Computed values

Calculations on tetragonal Rh$_2$ZnAl (space group No. 123) with r2SCAN yield a ρ$_{calc}$ of 9.37 g/cc, an energy above the convex hull of competing phases of -10 meV/atom, a cohesive energy (E$_{coh}$) of 4.85 eV atom⁻¹ and an electronic density of states at the Fermi level N(E$_F$) of 0.26 per eV per atom.
With r2SCAN+rVV10, we obtain for cubic Cu$_4$HfTe$_4$ (space group No. 215) a ρ$_{calc}$ of 7.15 g/cc, an energy above the convex hull of competing phases of 73 meV/atom and a cohesive energy (E$_{coh}$) of 4.01 eV atom⁻¹.
Calculations on chalcopyrite BeSiAs$_2$ (space group No. 122) with rev-vdW-DF2 yield a ρ$_{calc}$ of 4.07 g/cc and an energy above the convex hull of competing phases of -98 meV/atom.
Calculations on orthorhombic Dy$_4$HgSe$_2$ (space group No. 63) with r2SCAN+rVV10 yield a ρ$_{calc}$ of 9.23 g/cc, an energy above the convex hull of competing phases of 18 meV/atom and an electronic density of states at the Fermi level N(E$_F$) of 0.61 per eV per atom.